Simulation summary

1. HeZn6O6 (space group Pm-3): r2SCAN energy above the convex hull 98 meV/atom, energy of cohesion 3.40 eV per atom, volumetric mass density 4.70 g/cc
2. PuMn2Na3O6 (space group C2/m): r2SCAN+U magnitude of the Mn spin magnetic moment with spin-orbit coupling 4.24 μ_B, magnitude of the Pu spin magnetic moment with spin-orbit coupling 2.57 μ_B